* LaTeF (P-6m2, no. 187): r2SCAN bulk modulus B 71 GPa
* CsGaSe2 (C2/c, no. 15): r2SCAN shortest bond length from Ga to its first coordination sphere 2.420 Å, longest Ga bond length in the first coordination shell 2.420 Å
* Sr5CaAs4P2 (Amm2, no. 38): PET-OMAD-S (machine-learned potential) Voigt–Reuss–Hill shear modulus 25.49 GPa, Hill-averaged Young's modulus 64.13 GPa, Γ-point frequency of the computational cell's topmost phonon branch 375.2 cm⁻¹, ΔH_mix relative to Ca3As2P (P-62m) and Sr3As2P (P-62m) 5.193 meV per atom, Poisson's ratio from the Hill-averaged bulk and shear moduli 0.258, longitudinal sound speed in the polycrystalline material 4.362 km/s
* Sr2CuO3 (Immm), -1% biaxial strain in the (010) plane: HSE06 electronic density of states near the Fermi level (within about 0.2 eV) 0.086 states/eV per atom, E_strain 1.779 meV per atom, average of the two in-plane principal stresses (tension taken as positive) -2.045 GPa
* ruthenium monosilicide (RuSi) (Pnma, no. 62): PBEsol bulk modulus B 242 GPa
* Mn4GaAl (Cmmm, no. 65), -3.6% biaxial strain in the (001) plane: HSE06 computed bandgap 0.0 eV
* Zr4NiCu (Cmmm, no. 65): HSE06 lowest q = 0 optical phonon frequency ν_opt (minus sign if imaginary) -46.81 cm⁻¹
* Ba4SnP (P4/mmm, no. 123): MS1 formation energy per atom -0.8 eV per atom
* Hf4Al2CN (P-3m1, no. 164): r2SCAN room-temperature resistivity 25 μΩ cm
* Sc2NiAg (P4/mmm, no. 123): HSE06 Debye characteristic temperature from elastic data 322.8 K
* Sr3CaBr8 (I4/mmm, no. 139): SOGGA formation energy per atom -2.2 eV per atom
* palladium diphosphide (PdP2) (C2/c, no. 15), -1.6% uniaxial strain along [001]: GW (G₀W₀@r2SCAN) computed lowest direct band-gap energy E_dir 1.023 eV
* In3AlN3P (Cm, no. 8): PBEsol computed bandgap 0.3 eV
* Ta2W2Se6TeS (Cm, no. 8): r2SCAN+D3(BJ) electronic density of states near the Fermi level (within about 0.4 eV) 0.433 states/eV per atom, Γ-point frequency of the computational cell's topmost phonon branch 361.7 cm⁻¹
* In2Al3PAs4 (I-4m2, no. 119), +2.4% shear strain between [001] and [100]: r2SCAN computed bandgap 1.4 eV
* La2MnO4 (I4/mmm, no. 139), at 16 GPa: HSE06 ΔV/V -9.071 %
* Sr3Zn3BiAs2H3 (R3), at 10 GPa: PBEsol+U average volume per atom 16 Å³ per atom
* C2H3AgClN (P2_1/m, no. 11), at 6 GPa: PET-OMat-S+D3(BJ) (machine-learned potential) lowest q = 0 optical phonon frequency ν_opt (minus sign if imaginary) 53.37 cm⁻¹
* In5AlP4Sb2 (P3m1, no. 156), +1.5% uniaxial strain along [1-100]: r2SCAN+D3(BJ)-ATM+SOC average volume per atom 28 Å³ per atom
* Ba2Sr2Cu (P4/mmm): rMS-RPBEl formation energy per atom 0.0 eV per atom
* BaPbW2O6 (Fm-3m, no. 225): HSE06 electronic density of states near the Fermi level (within about 0.4 eV) 0.294 states/eV per atom, Voigt–Reuss–Hill shear modulus 62.55 GPa, Hill-averaged Young's modulus 171.2 GPa, Γ-point frequency of the computational cell's topmost phonon branch 625.7 cm⁻¹, Poisson's ratio from the Hill-averaged bulk and shear moduli 0.369, longitudinal sound speed in the polycrystalline material 5.372 km/s
* HgZn3S2Se2 (P3m1, no. 156): PBEsol (remark: doubtful) one-third of the trace of the high-frequency dielectric tensor 7.838, average lattice thermal conductivity at 300 K 3.021 W/m·K, lattice thermal conductivity perpendicular to the c axis at 300 K 3.616 W/m·K, lattice thermal conductivity κ_L along c at 300 K 1.830 W/m·K, isotopically pure lattice thermal conductivity κ_pure at 300 K, averaged over x, y and z 3.090 W/m·K, mean long-wavelength refractive index 2.800
* CoAgTe4 (P2/m, no. 10): HSE06 average volume per atom 26 Å³ per atom
* InAl3N4 (Pm), +2% biaxial strain in the (010) plane: r2SCAN E_strain 11.04 meV per atom, average of the two in-plane principal stresses (tension taken as positive) 7.689 GPa
* GaAlNSb (Cc, no. 9): mBJ computed lowest direct band-gap energy E_dir 1.304 eV
* Cu3VS2Te2 (Cmm2, no. 35): r2SCAN formation energy per atom -0.5 eV per atom
* Mn4AlIn3 (I4/mmm, no. 139): r2SCAN formation energy per atom 0.0 eV per atom
* InScAl6N8 (P3m1, no. 156): vdW-DF3-opt2 formation energy per atom -1.3 eV per atom
* Rb2Ra2SO2 (C2/m, no. 12): r2SCAN+D4 electron band mass 0.40 mₑ
* Ba3CaFe2O9 (P-3m1, no. 164): r2SCAN (remark: not the ground state) average volume per atom 13 Å³ per atom
* NaZr2BiTe2 (R-3m, no. 166), at 4.5 GPa: PBEsol electronic density of states near the Fermi level (within about 0.2 eV) 0.449 states/eV per atom
* Ca6InGaO2 (Fm-3m): PBEsol bulk modulus B 55 GPa